1. PbSi2 in P3m1: GGA-PBEsol mean density of states in a window of roughly ±0.4 eV centred on E$_{F}$ 0.163 states/eV per atom
2. CrMn$_{8}$ in I4/mmm, No. 139: PET-OMat-S (machine-learned potential) mean atomic volume 11.2 Å^3/atom
3. Hg$_{5}$Cd$_{2}$S$_{7}$ in R3m, No. 160: Stillinger-Weber (force field) (remark: without LO-TO splitting) highest optical phonon frequency at Γ 369 cm^-1
4. Na$_{2}$Se in Pn-3m, No. 224: HSE computed electronic band gap 2.28 eV
5. CSe$_{2}$ in P4$_{2}$/mnm, No. 136: optPBE-vdW (remark: doubtful) electron effective mass 1.16 m0
6. Ta$_{5}$Nb$_{3}$ in P4/mmm, No. 123, same cell size and shape as V$_{3}$Ta$_{5}$: r2SCAN-L (remark: doubtful) k at 589 nm 2.941
7. Pb$_{2}$In in I4/mmm, No. 139: HSE bulk modulus K 42 GPa
8. UCs$_{2}$O$_{2}$Cl$_{4}$ in C2/m, No. 12, biaxially strained by +4.5% in the (010) plane, cell otherwise fixed: PET-OMat-S+D3(BJ) (machine-learned potential) elastic strain energy 10.96 meV per atom, average in-plane stress (tensile positive) 1.161 GPa
9. SnCd$_{2}$GeS$_{6}$ in R3, No. 146: r2SCAN+D3(BJ) mean atomic volume 21.0 Å^3/atom
10. chalcopyrite GaAgS$_{2}$ in I-42d, No. 122, -0.8% (110) biaxial strain: HSE electron effective mass 0.19 m0
11. MgZn3S2Te2 in R3m, on the lattice of CdZn3S2Te2: r2SCANh computed lowest direct band-gap energy E$_{dir}$ 1.479 eV
12. Al$_{6}$W$_{2}$Ti in C222, No. 21, at 6 GPa: TM mean atomic volume 14.9 Å^3/atom
13. FeCo2Ni9 in P4/mmm, at 4 GPa: LDA+SOC net magnetization 0.94 μ_B/atom
14. AlCuTi$_{4}$ in P4/mmm, No. 123, +1.5% (110) biaxial strain: r²SCAN out-of-plane strain normal to (110) -1.649 %
15. stannite Cu2ZnSiTe4 in I-42m: HSE computed electronic band gap 1.03 eV [experiment: band gap 1.47 eV (stannite, 300 K, direct)]
16. Al$_{2}$GaInSb$_{4}$ in P222, No. 16, [010]–[100] shear strain: +1.12%: r²SCAN mean density of states in a window of roughly ±0.2 eV centred on E$_{F}$ 0.344 states/eV per atom, elastic strain energy 0.345 meV per atom, τ$_{shear}$ 0.371 GPa